| Compound | Symmetry | Functional | Volume [Å³ per atom] |
|---|---|---|---|
| Ti2TaMoRh2 | P4mm | vdW-DF3-opt1 | 15.4 |
| Ta2GaGe | P6_3/mmc | vdW-DF-C09 | 17.9 |